compound  space group  case  theory  remark  result
InGa3As4  Cm  -  PBE+D3(BJ)  -  cell volume per atom 25 A^3/atom
InGa3Sb2P6  No. 115  -  PBE  -  mean density of states in a window of roughly ±0.4 eV centred on EF 0.379 states/eV per atom
MgMnTe2  No. 156  -  PET-OMat-S (machine-learned potential)  -  frequency of the lowest Γ-point optical mode (negative values denote imaginary frequencies) 20.55 cm^-1
HfIrSi2  No. 31  -  PBE  -  mean density of states in a window of roughly ±0.2 eV centred on EF 0.396 states/eV per atom
IrRu  No. 123  in the unit cell of IrMn  PW91  -  calculated energy gap 0.0 eV
Cs2AgYCl6  No. 225  -  PBEsol  without LO-TO splitting  highest phonon wavenumber at q = 0 (without LO–TO splitting) 294 cm^-1
W2MoO9  No. 65  (001) biaxial strain, ε = +2%  MACE-MPA-0 (machine-learned potential)  -  total energy per atom referenced to zero strain 15.36 meV atom⁻¹; average in-plane normal stress (+ tensile, − compressive) 7.574 GPa
TlInTe5  I-4  I-4 order with 100% unlike pairs  PW91  -  calculated energy gap 0.3 eV